Calculated properties

SiO2: α-quartz with 2 C, 1 O and 2 H added, structure a7edff was studied in r2SCAN meta-GGA, where its energy from the start equals -0.29 eV.

A (001) slab of La<sub>3</sub>Au<sub>2</sub>Si<sub>2</sub> (space group Immm) was studied in r2SCAN meta-GGA, where its surface energy equals 0.55 J/m².

LiErS2 (space group R-3m) (face: (0 0 1), rich: S) was studied in r2SCAN meta-GGA, where its surface energy of the lowest termination of (001) where S is richest equals 0.39 J/m².

GaN: GaN with 4 H added, structure 3f3da1 was studied in our DFT code (PBEsol), where its energy from the start equals -1.71 eV.

titanium tritelluride (space group P2<sub>1</sub>/m) was studied in rev-vdW-DF2, where its magnetic moment equals 0.00 μB per atom.

Within r2SCAN meta-GGA, MgNiSb (space group Pnma) is found to have a volume of 18.2 Å³ per atom.

Within r2SCAN meta-GGA, a (110) slab of HfNF (space group Fdd2) is found to have a surface energy of 1.28 J/m².

NaGa<sub>2</sub>F<sub>7</sub> (space group P1) was studied in r2SCAN meta-GGA, where its density equals 3.77 g/cm³ and its cohesive energy equals 4.20 eV/atom.

claudetite II (arsenic trioxide) was studied in r2SCAN meta-GGA, where its theoretical least direct gap equals 4.53 eV. Experiment gives it a band gap of 4.0 eV (monoclinic).

Within r2SCAN+D4, lutetium oxyfluoride (space group R-3m) is found to have a formation energy of -4.07 eV per atom.

Rb2TeI6 (space group Fm-3m) was studied in HSE06 hybrid DFT, where its theoretical least direct gap equals 2.09 eV.

The (100) surface of cotunnite (PbCl2) (space group Pnma) was studied in band alignment in G0W0 (on r2SCAN's bands), where its ionisation energy by G0W0 equals 7.64 eV and its electron affinity by G0W0 at the most stable face equals 2.88 eV.

Be<sub>9</sub>Te<sub>6</sub>Se<sub>2</sub>Br<sub>2</sub> (space group Pmm2) was studied in HSE06 hybrid DFT, where its theoretical least direct gap equals 2.53 eV.

SrBe<sub>3</sub>O<sub>4</sub> (space group P-62c) was studied in r2SCAN meta-GGA, where its hole self-trapping energy equals 0.70 eV and its depth of the self-trapped hole's level equals 1.88 eV.

Within r2SCAN meta-GGA, Ag3RhCl6 (space group R3) is found to have a density of 4.53 g/cm³, an energy above competing phases of 31 meV/atom and a cohesive energy of 2.89 eV/atom.

the 1:1:1 Br/Cl/NC-terminated Si(111) surface (ε = +1%) was studied in our DFT code (LDA), where its grafting energy equals -0.602 eV per site, its ionisation potential equals 6.66 eV and its electron affinity equals 6.26 eV.

AsTeI (space group P3m1) was studied in vdW-DF3-opt2, where its theoretical band gap equals 0.92 eV.

Within VASP (PBEsol), a crystal of CuAlO<sub>2</sub> with magnesium doping of 10^20.7 per cm³, thermally annealed at 550 °C following 1100 °C growth at anion share 0.6 and copper share 1 under hydrogen at 10^−0.5 bar (remark: hydrogen from H2 or its compound with the anion, whichever gives it the lower chemical potential) is found to have a log10 of the compensating charge per cm³ of 15.47 and a supersaturation of -0.804 eV.

CuI, doped with 10^15.1 cm⁻³ Zn and 10^15 cm⁻³ Cd, grown at 350 °C with anion share 1 was studied in VASP (PBEsol with hybrid band edges), where its log10 of the holes per cm³ equals 19.48, its acceptor level equals 0.150 eV and its supersaturation equals -0.631 eV.

Within r2SCAN meta-GGA, Mg2ZnCl6 (space group I-42d) is found to have a magnetic moment of 0.00 μB per atom.

Within our DFT code (PBEsol), SiC: 4H-SiC with 3 C and 1 O added, and 2 Si removed, structure a748c9 is found to have an energy from the start of -6.30 eV.

Within r2SCAN+rVV10, a (0001) slab of ThIr<sub>2</sub>H<sub>2</sub> (space group P6/mmm) (remark: perhaps lowered by a distortion) is found to have a surface energy of 1.86 J/m².

thallium indium diselenide (space group I4/mcm) was studied in HSE06+D3, where its theoretical band gap equals 0.93 eV. Experiment gives it a band gap of 1.22 eV (single crystal, 300 K, indirect).

Ru Σ7(21-30) with B was studied in DFT (PBE), where its segregation energy equals -2.01 eV per solute, its embrittling potency equals -0.429 eV per solute, its segregation energy of the least bound solute equals -2.01 eV and its boundary expansion equals 0.380 Å.